According to rev-vdW-DF2, Ru(cymene)(tmm) adsorbed on Ru(0001) precovered with 7.5 CO per nm² (1.59 nm² cell, cymene: p-cymene, tmm: trimethylenemethane) has a shortest C–Ru bond length between adsorbate and surface of 2.23 Å, a longest ruthenium-carbon bond length in the adsorbate of 2.37 Å, a longest C-C bond length in the adsorbate of 1.54 Å and a r(C–H) within the adsorbate of 1.15 Å.